First-principles data

With DFT (PBE), we obtain for the (010) surface of Hf$_{2}$WTiC$_{4}$ in C2/m (film 7.9 angstroms in thickness) a surface energy of 3.10 J m⁻². In experiments on Si3N4 (phase not stated), the mean surface energy is 1.8 J/m² (powder, clean, not oxidised). Calculations on the (0001) surface of beta-silicon nitride (film 4.4 angstroms in thickness) with DFT (PBEsol) yield a surface energy of 3.14 J m⁻². Calculations on the (10-10) surface of Hf$_{2}$CN in P-3m1 (film 5.5 angstroms in thickness) with DFT (PBE) (remark: doubtful: it includes the strain energy of another functional's geometry) yield a surface energy of 2.49 J m⁻². Calculations on the (100) surface of LaAuSb$_{2}$ in P4/nmm (film 8.8 angstroms in thickness) with PET-OMat-S (machine-learned potential) yield a surface energy of 0.61 J m⁻².